Calculated properties

[RPBE] (1 0 1) ordered PtGe₀.₅Si₀.₅ surface in Pmn2₁, No. 31 (remark: on the Si side of (101), nearest to Si): barrier to splitting gaseous H2 in RPBE = 0.59 eV, transition-state energy for splitting H2 in RPBE = 0.59 eV
[DFT-PBEsol] Na2O2 in Cmce: calculated band gap = 2.4 eV
[r2SCAN+rVV10] Gd4O3(O2)3 in Cm: shear modulus = 35 GPa, Young's modulus = 96 GPa
[DFT-r2SCAN] NbGeSb in I4/mmm, No. 139, H in an interstitial position: binding energy of one added H atom = -1.17 eV, volume that one added H atom takes up = 3.0 Å³, change of the cell's net moment with one H atom added = 0.00 μB
[DFT-r2SCAN] Hf-Zr-Ru-Pd compound HfZr₂Ru₂Pd₂ in I4/mmm, No. 139: volume = 17 Å³/atom
[r2SCAN+rVV10] Bi₂Nb₅O₄ (bismuth niobium oxide) in I4/mmm, No. 139: volume = 18 Å³/atom
[DFT-HSE06] SrBe(PO₄)(OH) in P2₁/c, No. 14: volume = 11 Å³/atom
[a learned potential, on slabs that it relaxed and DFT didn't] KNiV₃O₉ (potassium nickel vanadium oxide) in P6̄c2, No. 188: mean surface energy of the equilibrium shape, from slabs that a learned potential relaxed and DFT didn't = 0.51 J/m², share of the equilibrium shape on its main form of face, from slabs that a learned potential relaxed and DFT didn't = 74 %, flatness of the equilibrium shape, from slabs that a learned potential relaxed and DFT didn't = 1.4, elongation of the equilibrium shape, from slabs that a learned potential relaxed and DFT didn't = 1, sphericity of the equilibrium shape, from slabs that a learned potential relaxed and DFT didn't = 0.92
[DFT-r2SCAN] TiSiS in I4/mmm, No. 139 (remark: the magnetic order is undecided): net magnetic moment = 0.1 μB/atom
[DFT-r2SCAN] BiCrO3 in R3c: shear modulus = 76 GPa, Young's modulus = 193 GPa
[DFT-HSE06] MgTiV4O9 in P-3 (remark: the magnetic order is undecided): largest atomic moment = 1.51 μB, magnetisation = 0.00 T, lead of parallel spins over the best other order = -12 meV per magnetic atom
[DFT-r2SCAN] LaGdO₃ (lanthanum gadolinium oxide) in Pnma, No. 62: calculated band gap = 4.7 eV
[DFT-r2SCAN] Fe₁₆Co₃₂Si₁₅ (iron cobalt silicide) in Im3̄m, No. 229: largest atomic moment = 3.07 μB, magnetisation = 1.54 T, size of the spin polarisation at Fermi level = 99 %, lead of parallel spins over the best other order = 138 meV per magnetic atom
[RPBE] Ni-In compound NiIn₃ in Cm, No. 8, (0 0 1)-oriented surface (remark: relaxed again to a volume 8% larger than its try's): adsorption energy of H by RPBE = -0.03 eV
[r2SCAN, with faces that a learned potential relaxed and DFT didn't] Li₂SrCu₂N₂ (lithium strontium copper nitride) in P4/mbm, No. 127: formation energy of a 5 nm particle, from slabs that a learned potential relaxed and DFT didn't = -0.313 eV per atom
[an estimate of Ce³⁺'s light (r2SCAN+U ΔSCF and a learned potential's force constants, scaled to measurement)] CaLa₅Si₁₂ON₂₁ in P1, No. 1: estimated energy of Ce³⁺'s 5d-4f emission = 2.41 eV
[r2SCAN+U+rVV10] Ca2CuO2I2 in P4/mnc: largest atomic moment = 0.59 μB, magnetisation = 0.00 T, lead of parallel spins over the best other order = -172 meV per magnetic atom
[DFT-r2SCAN] ordered Ge₀.₁₂₅Si₀.₈₇₅ in R3̄m, No. 166: volume = 20 Å³/atom
[DFT-r2SCAN] AcGaO₃ (actinium gallium oxide) in Pm3̄m, No. 221: volume = 12 Å³/atom
[r2SCAN+rVV10] TlNbO₃ (thallium niobium oxide) in Fd3̄m, No. 227: formation energy = -2.4 eV/atom
[DFT-r2SCAN] Nb₃Sb (niobium antimonide) in Pm3̄n, No. 223, O in an interstitial position (remark: in a cell of 16 atoms): binding energy of one added O atom = 2.32 eV, volume that one added O atom takes up = 10.8 Å³
[DFT-HSE06] Si₆P₂S₉ in P4̄3m, No. 215: calculated band gap = 3.2 eV
[DFT-r2SCAN] FeNi₆Si (iron nickel silicide) in P4/mmm, No. 123: density = 8.50 g/cm³, energy above competing phases = 20 meV/atom, cohesive energy = 4.92 eV/atom, states at Fermi level = 0.63 per eV per atom
[DFT-PBEsol] Zr3Os3BP2 in P-62m, (20-21) surface: surface energy = 2.3 J/m2
[DFT-r2SCAN] SrCaInTaO₆ in Pc, No. 7: formation energy = -3.0 eV/atom
[DFT-r2SCAN] Mo₂N₃ (molybdenum nitride) in P6₃/mcm, No. 193: volume = 10 Å³/atom
[DFT-r2SCAN] LaRuGe (lanthanum ruthenium germanide) in P2₁/c, No. 14: bulk modulus = 82 GPa
[RPBE] Ti-Ru-Os-Al compound TiRu₂OsAl₂ in P3̄m1, No. 164: adsorption energy of N by RPBE = -1.04 eV
[r2SCAN+rVV10] BAsSe3 in P21/c: shear modulus = 5 GPa, Young's modulus = 13 GPa
[DFT-r2SCAN] Ac₃Cu₄Si₄ (actinium copper silicide) in P4̄m2, No. 115, (1 1 3)-oriented surface: surface energy = 1.1 J/m2
[DFT-HSE06] B9C2N9 in Pm: calculated band gap = 4.2 eV
[DFT-r2SCAN] BaCa4S5 in I4/mmm, (001) surface: surface energy = 0.3 J/m2